Crystal, Case, Method, Remark, Result
low-density a-InGaZnO4 model with ρ = 5.53 g·cm⁻³, "H atom (neighbours Ga at 1.54 Å (which has 3 O); nearest O at 2.50 and 2.73 Å) at interstitial H (charge -1; as H on metal; nearest metals Ga at 1.5 Å, Ga at 2.5 Å, Ga at 2.6 Å, Zn at 3.2 Å and Ga at 3.4 Å)", r²SCAN, "such values missed their lab check, which had only other elements; a learned potential made the glass; usually not the lowest form at this charge; includes a lasting rearrangement of the glass", ²H C_Q 0.086 MHz; EFG asymmetry parameter η 0.08
α-cristobalite SiO2(101) with 4.9 single silanols per nm², "reaction O-WCl4* + GeH4 → O-WHCl3* + GeH3Cl (ligand swap with a co-reactant; following O-H* + WCl5 → O-WCl4* + HCl; the grafted W is bonded to one O and one OH of the surface), 1.63 nm² cell", transition-state theory on HSE06-D3(BJ)//r2SCAN+rVV10, not checked against measurements, log10(k/s⁻¹) from the adsorbed state at 300 °C 4.2; log10(k/s⁻¹) from the adsorbed state at 400 °C 5.4